[r2SCAN with semicore states] non-crystalline In-Zn oxide of metal composition In:Zn = 1:1, Zn atom (bonded to 4 O at 1.91 to 2.11 Å), pristine, quenched model 1 (remark: such values missed their lab check; a learned potential made the glass): nuclear quadrupole coupling constant C_Q of ⁶⁷Zn = 30.9 MHz
[ωB97M-V//ωB97X-D3(BJ)] gas-phase dissociation Bi(NMe2)3 → Bi(NMe2)2 + NMe2 (remark: not checked against measurements): bond dissociation energy (BDE) at 0 K = 1.92 eV